{"formula": "tristrontium tungstate", "sg": "P2₁/c", "xc": "HSE", "calculated least direct gap [eV]": 4.77, "calculated band gap with spin-orbit coupling [eV]": 4.52}
{"formula": "Cd₄Ag₇NaSi₄Te₈Se₈", "sg": "P1", "xc": "G0W0 with spin-orbit coupling", "calculated band gap [eV]": 1.46}
{"formula": "Be₂GeO₄(213̄1)", "sg": "R3̄", "xc": "r²SCAN", "remark": "about 0.9 eV less on a face of like energy", "semilocal electron affinity [eV]": 3.26, "semilocal ionisation energy [eV]": 8.22}
{"formula": "WTi₂Si₂", "sg": "P4/mbm", "xc": "GGA-PBEsol", "magnetic moment [μB/atom]": 0.00}